Within r²SCAN+rVV10 with HSE06 band edges, interstitial Ti in MgZnSe2 (space group P-4m2) (an ordered alloy, with the pure elements as reservoirs) (remark: a lower state may be missing; not checked against measurements) is found to have a formation energy with the Fermi level at midgap of 0.94 eV and a favored charge state for the Fermi level at the gap center of 2 e.

Within r²SCAN+rVV10, anatase TiO2 with 1 Bi for Ti and 1 Ta for Ti in 16 formula units (lowest arrangement found, stress-free, space group P1) (remark: not checked against measurements) is found to have a lattice constant along the shortest axis of 3.783 Å, a second-longest unit-cell edge of 3.812 Å, a length of the longest cell axis of 9.893 Å, a V/Z of 35.67 Å^3 and a greatest distance of any atom from its ideal site of 0.67 Å.

An O atom (neighbours Ga at 1.84 Å (which has 4 O), Ga at 1.88 Å (5 O), In at 2.18 Å (5 O)) in amorphous indium gallium zinc oxide with an atomic ratio of In:Ga:Zn = 1:2:1 (defect-free quenched configuration #5, spectral broadening 1 eV, measured ZnO peak used as the energy calibration standard) was studied in r²SCAN with a full core hole (remark: such values missed their lab check; a learned potential made the glass), where its O K-edge absorption onset at a cross section of 0.25 Mb equals 532.04 eV, its centroid energy of the O K-edge absorption spectrum between 528 and 548 eV equals 538.64 eV, its X-ray absorption peak energy E<sub>p</sub> (O K edge, 1st of 4 peaks) equals 533.1 eV, its E<sub>peak</sub> (O K-edge XAS, 2nd of 4 peaks) equals 538.0 eV, its energy of the 3rd of 4 peaks in the O K-edge XAS spectrum equals 539.9 eV and its O K-edge XANES peak energy (peak 4 of 4) equals 545.5 eV.

Within a mean-field microkinetic model on RPBE//rev-vdW-DF2 (worse than guessing on published processes), thermal ALD of CuAl on Al/Cu-terminated η2-CuAl(001) (axes b < c < a) from [CuCl]3, then Al(CH3)2Cl, then H2 (doses: 10 Pa for 2 s then 100 Pa for 10 s then 100 Pa for 10 s, with 5 s purges) (remark: this model missed its lab check; growth may be false or begin too cold, as the functionals may put it too far downhill; growth from the precursor alone may be false; saturation is unsure, as dense layers rebuild the surface; unlimited, CVD-like growth from an endless supply of gas; the amount may depend on the film's assumed reach) is found to have a net Al atom uptake per ALD cycle at 400 °C of 31 atoms/nm² and a net Cu atom uptake per ALD cycle at 400 °C of 30 atoms/nm².

Al diffusion in bulk fcc Rh was studied in r2SCAN (remark: this method missed its lab check), where its energy penalty for substitutional occupancy by Al relative to its most stable state there equals 0.00 eV and its ΔE(Al_Rh–V_Rh) vs. the lowest-energy Al configuration there equals 1.77 eV.

A Si dangling bond (backed by three Si, a model of the Pb1 centre) near the interface of SiO<sub>2</sub>/Si(001) (model 2) (1.1 Å into the Si from interface 2, total charge 0, reaction: Si• + H2O → Si-OH + H) was studied in RPBE + transition-state theory with a kT/h prefactor (remark: one path at one site in one model; the released atom ends up bonded, not free; not checked against measurements), where its log10 of the forward rate constant (s⁻¹) from the ZPE-corrected barrier at 125 °C equals 7.0, its log10 of the forward rate constant (s⁻¹) from the ZPE-corrected barrier at 400 °C equals 9.7, its base-10 logarithm of the reverse rate constant (s⁻¹) including zero-point energy at 125 °C equals 6.7 and its base-10 logarithm of the reverse rate constant (s⁻¹) including zero-point energy at 400 °C equals 9.5.

The recoil ejection of O from the surface of fluorinated Y<sub>2</sub>O<sub>3</sub>(111) (bixbyite) with 3.1 μ-F per nm² (T = 0 K, cell area A = 1.94 nm², E<sub>recoil</sub> = 12.23 eV, outward and ⊥ surface, O bound to 4 substrate Y atoms, height −1.78 Å relative to the topmost atom, single trajectory) was studied in r²SCAN molecular dynamics, where its maximum restoring force F<sub>max</sub> on O equals 4.51 eV/Å, its outward z-displacement of O at max. force equals 1.88 Å, its θ<sub>exit</sub> (from the surface normal, as the O comes clear) equals 23 °, its tangential kinetic energy of the oxygen atom as it breaks free of the surface equals 0.29 eV, its substrate kinetic energy as the oxygen atom escapes from the surface equals 0.85 eV and its maximum substrate atom displacement at the moment of O escape equals 0.32 Å.

A surface Mo atom (bonded to 10 Mo, and to F of the adsorbate; 0.1 Å above the adsorbate-free surface's top heavy atom) beside intact adsorbed CH3F on pristine Mo(110) (adsorbed at an areal density of 0.89/nm²) was studied in PBEsol ΔSCF on r²SCAN+rVV10 geometries (remark: its lab check passed, but had no case like this), where its BE(Mo 3d5/2) relative to the Fermi edge with single-line experimental calibration equals 227.82 eV and its binding energy offset of the molybdenum 3d5/2 photoemission peak from the substrate's own peak equals -0.08 eV.

Cleavage on the (001) plane of RuO2 (space group P42/mnm) (rutile-type structure, cut between atomic planes 1.55 Å apart, with Ru and O outermost on both sides) was studied in r2SCAN (remark: alternating moments, which are left out, would lower it), where its cleavage stress σ at an opening of 0.15 Å (unrelaxed) equals 31.6 GPa, its cleavage stress σ at an opening of 0.3 Å (unrelaxed) equals 44.5 GPa, its cleavage stress σ at an opening of 0.41 Å (unrelaxed) equals 46.7 GPa, its cleavage stress σ at an opening of 0.45 Å (unrelaxed) equals 46.5 GPa, its cleavage stress σ at an opening of 0.6 Å (unrelaxed) equals 42.9 GPa and its cleavage stress σ at an opening of 0.8 Å (unrelaxed) equals 34.8 GPa.

Rh replacing Ca (Rh<sub>Ca</sub>) in fluorite calcium fluoride was studied in G0W0@r²SCAN + r²SCAN relaxation energies (remark: less sure for a partly filled d or f shell; an unsure finite-size correction; a charge may not be stable; the host's gap may be too narrow; not converged with the cell's size; not checked against measurements), where its (−2/−3) CTL above the VBM equals 10.08 eV.

wurtzite GaN co-doped with Zn (16.7% of cation sites) and Ti (16.7% of cation sites) ((0001) film, biaxial strain ε = 0%, one Ga<sub>32</sub>Zn<sub>8</sub>Ti<sub>8</sub>N<sub>48</sub> quasirandom cell, lowest-lying unconstrained +P to −P path found, 48 f.u.) was studied in PBEsol (remark: not checked against measurements), where its switching barrier E<sub>b</sub> equals 92.0 meV per formula unit.

Within PBEsol on rescaled r²SCAN geometries, a free-standing [2-1-10] NW (diameter 1.15 nm) of trigonal Al<sub>3</sub>Ni<sub>2</sub> (space group #164) (periodic Al<sub>19</sub>Ni<sub>12</sub> cell of 31 atoms, current parallel to the wire, at 300 K) (remark: not checked against measurements) is found to have a ballistic conductance for a Fermi level shift of -0.2 eV of 7.60 G₀, a ballistic conductance for a Fermi level shift of -0.1 eV of 6.65 G₀, a ballistic conductance for a Fermi level shift of +0.1 eV of 6.58 G₀ and a ballistic conductance for a Fermi level shift of +0.2 eV of 6.15 G₀.